Relaxed structures from a DFT study of the reaction Ni(CH2CHCH2)2* → Ni(CH2CHCH2)(CH2CHCH)* + H* on Si-terminated NiSi2(111) precovered with 7.8 H per nm²

They can include metastable forms and reference structures, such as a clean host or a free molecule. Learned potentials proposed many of the starting structures, and made any amorphous part.

A slab (H9Ni36Si72), relaxed in rev-vdW-DF2 with the first 54 atoms held:
117
Lattice="11.5344 0 0 -5.7672 9.9891 0 0 0 27.5" pbc="T T F"
Si 0 2.22 6
Si 3.845 2.22 6
Si 7.69 2.22 6
Si -1.922 5.55 6
Si 1.922 5.55 6
Si 5.767 5.55 6
Si -3.845 8.879 6
Si 0 8.879 6
Si 3.845 8.879 6
Ni 1.922 1.11 6.785
Ni 5.767 1.11 6.785
Ni 9.612 1.11 6.785
Ni 0 4.44 6.785
Ni 3.845 4.44 6.785
Ni 7.69 4.44 6.785
Ni -1.922 7.769 6.785
Ni 1.922 7.769 6.785
Ni 5.767 7.769 6.785
Si 0 0 7.57
Si 3.845 0 7.57
Si 7.69 0 7.57
Si -1.922 3.33 7.57
Si 1.922 3.33 7.57
Si 5.767 3.33 7.57
Si -3.845 6.659 7.57
Si 0 6.659 7.57
Si 3.845 6.659 7.57
Si 1.922 1.11 9.139
Si 5.767 1.11 9.139
Si 9.612 1.11 9.139
Si 0 4.44 9.139
Si 3.845 4.44 9.139
Si 7.69 4.44 9.139
Si -1.922 7.769 9.139
Si 1.922 7.769 9.139
Si 5.767 7.769 9.139
Ni 0 0 9.924
Ni 3.845 0 9.924
Ni 7.69 0 9.924
Ni -1.922 3.33 9.924
Ni 1.922 3.33 9.924
Ni 5.767 3.33 9.924
Ni -3.845 6.659 9.924
Ni 0 6.659 9.924
Ni 3.845 6.659 9.924
Si 0 2.22 10.709
Si 3.845 2.22 10.709
Si 7.69 2.22 10.709
Si -1.922 5.55 10.709
Si 1.922 5.55 10.709
Si 5.767 5.55 10.709
Si -3.845 8.879 10.709
Si 0 8.879 10.709
Si 3.845 8.879 10.709
Si -1.885 3.308 12.266
Si 1.952 3.313 12.276
Si 5.801 3.31 12.27
Si -3.827 6.649 12.263
Si 0.037 6.639 12.266
Si 3.874 6.646 12.29
Si -5.741 9.971 12.29
Si -1.888 9.971 12.27
Si 1.97 9.962 12.28
Ni 3.877 2.202 13.043
Ni -1.905 5.54 13.006
Ni 0.04 2.205 13.084
Ni 7.727 2.201 13.051
Ni 1.955 5.522 13.083
Ni 5.802 5.523 13.064
Ni -3.804 8.864 13.064
Ni 0.035 8.857 13.051
Ni 3.885 8.856 13.146
Si 1.971 1.092 13.833
Si 5.795 1.094 13.818
Si 9.649 1.103 13.84
Si 0.018 4.429 13.822
Si 3.885 4.407 13.833
Si 7.725 4.418 13.838
Si 1.947 7.74 13.84
Si 5.829 7.734 13.838
Si -1.886 7.75 13.838
Si -1.904 5.54 15.33
Si 3.923 2.176 15.404
Si 7.754 2.204 15.408
Si 5.838 5.485 15.427
Si 0.046 8.834 15.407
Si -3.753 8.852 15.427
Si 0.056 2.22 15.467
Si 1.951 5.502 15.466
Si 3.897 8.849 15.563
Ni 1.997 1.091 16.132
Ni 5.807 1.088 16.108
Ni -0.003 4.442 16.122
Ni 3.9 4.386 16.132
Ni 5.868 7.712 16.134
Ni 9.667 1.115 16.152
Ni 7.732 4.41 16.17
Ni -1.874 7.749 16.169
Ni 1.946 7.72 16.152
Si 3.903 6.618 16.849
Si -5.701 9.961 16.849
Si 1.933 3.325 16.884
Si -1.88 3.372 16.922
Si -0.015 6.602 16.921
Si 1.955 9.971 16.873
Si 5.885 3.236 17.005
Si -3.716 6.586 16.956
Si -1.782 9.936 17.004
H 2.627 0.74 17.612
H 9.641 1.88 17.649
H 4.519 4.017 17.612
H 6.496 7.349 17.63
H 1.271 7.36 17.648
H 3.904 6.669 18.349
H 5.792 9.935 18.348
H 1.908 3.34 18.384
H 2.036 9.924 18.371
